| compound | system | method | remark | result |
|---|---|---|---|---|
| Cu adatom on Ru(0001) | - | PBEsol | the same calculation in r2SCAN+rVV10 missed its lab check on barriers | minimum activation energy for surface diffusion by hopping 0.128 eV |
| gaseous GaMe(OSiMe3)⁻ | singlet, anion of: methyl(trimethylsiloxo)gallium | ωB97X-D3(BJ) | - | Hirshfeld charge q(Ga) -0.05 e; methyl ligand charge (Hirshfeld) -0.37 e; Hirshfeld charge on the trimethylsiloxo ligand -0.57 e |
| a shorted capacitor of wurtzite AlN (0001) between VO2-ended SrVO3(001) electrodes | 8 cation planes thick, cubic perovskite SrVO3 strained to fit the film, abrupt single-domain model | HSE06 band edges on the r2SCAN+rVV10 line-up | this method missed its lab check; an electrode reconstructed; sensitive to spin | electron Schottky barrier height with polarization pointing away from the interface 3.54 eV; electron Schottky barrier height with polarization pointing toward the interface 1.92 eV; Schottky barrier for holes Φ$_{Bp}$ (P away from the contact) 2.09 eV; hole barrier height for polarization directed toward the interface 3.71 eV |
| reaction Ni(Cp)* + H* → Ni* + CpH* on Ni(111) | - | optB88-vdW//rev-vdW-DF2 | the same calculation in rev-vdW-DF2 missed its lab check; a lower path, on which other bonds change too, may exist; only an estimate, as no saddle converged | E$_{TS}$ − E$_{IS}$, with the reactants adsorbed separately as the initial state 1.42 eV |
| melt-quenched amorphous InGaZnO$_{4}$ (quench rate 3 K/ps) | Ga atom (bonded to 4 O at 1.84 to 1.86 Å), melt-quench model no. 1, without defects | HSE06 on r2SCAN geometries | such values missed their lab check; a learned potential made the glass | NQCC C_Q for Ga-71 18.9 MHz |
| gas-phase reaction SnH3(NEt2) → SnH3(NHEt) + C2H4 | - | transition-state theory on PBE0-D3(BJ) | not checked against measurements | common logarithm of the unimolecular rate coefficient in the high-pressure limit (s⁻¹), 200 °C -14.7; common logarithm of the unimolecular rate coefficient in the high-pressure limit (s⁻¹), 300 °C -9.7; common logarithm of the unimolecular rate coefficient in the high-pressure limit (s⁻¹), 400 °C -6.3 |
| aqueous-phase [Au(OH)(H$_{2}$O)] | linear coordination, spin singlet | B3LYP-D4/C-PCM with 12 explicit outer waters | - | average Au–OH bond length 2.014 Å; average Au–O$_{w}$ bond distance 2.076 Å; average number of hydrogen bonds donated to outer-sphere water molecules 2.7; average hydrogen-bond number ⟨N$_{HB}$⟩ (donor: outer waters, acceptor: solute) 3 |
| the reaction CNH2* → CNH* + H* on Mo/N-terminated β-Mo2N(001) | - | harmonic transition-state theory on optB88-vdW//rev-vdW-DF2 | the same calculation in rev-vdW-DF2 missed its lab check on barriers | base-10 logarithm of the forward reaction rate constant in s⁻¹ at 200 °C 1.0; base-10 logarithm of the forward reaction rate constant in s⁻¹ at 300 °C 3.2; base-10 logarithm of the forward reaction rate constant in s⁻¹ at 400 °C 4.8 |
| amorphous SiO2 with 4.1 OH per nm² | reaction [C4H9O3P]H* + Ru(EtCp)(dmpd) → [C4H9O3P]Ru(EtCp)* + Hdmpd (Ru(EtCp)(dmpd) = (2,4-dimethylpentadienyl)(ethylcyclopentadienyl)ruthenium) at a full inhibitor layer of butylphosphonic acid (bound by BuPO3H2 + OH* → PC4H10O3* + H2O; 3.4 per nm²), 1.45 nm² cell | rev-vdW-DF2//r2SCAN+rVV10 | not checked against measurements; one patch of a glass that a learned potential made; the separated products may be too high; the slab has a lower form | reaction energy to the fully separated products, referenced to the separated reactants 1.25 eV |
| single Mo atom on freestanding pristine monolayer GaS | landing site, 64 atoms in the sheet supercell | HSE06+rVV10 on r2SCAN+rVV10 geometries | - | absolute HOMO level on the vacuum scale, atom side -4.21 eV; E$_{LUMO}$ vs. vacuum level on the side with the atom -3.60 eV |
| reaction Co(CH3NC(CH3)NCH2)* → Co* + CH3NC(CH3)NCH2* on Co/Si-terminated CoSi(100) precovered with 6.8 SiCl per nm² | 1.17 nm² surface supercell | rev-vdW-DF2 | the layer has a lower arrangement that the search missed; the saddle has no imaginary mode on a rigid slab; the layer rearranges into a lower form than its reference | TS Co···N distance (bond cleavage) 2.19 Å; q$_{Bader}$(ads) at the TS -1.15 e; ΔE$_{ZPE}$‡ for the forward reaction -0.01 eV |
| amorphous Ga-Zn oxide (Ga:Zn = 5:1) | O atom (bonded to 3 Ga; 3.27 Å from the defect) at an O vacancy (charge 0; the missing O was bonded to 3 Ga; nearest metals Ga at 1.6 Å, Ga at 1.6 Å, Ga at 2.3 Å, Ga at 3.3 Å and Ga at 3.7 Å) | HSE06 on r2SCAN geometries | such values missed their lab check; a learned potential made the glass | ¹⁷O C_Q 6.30 MHz |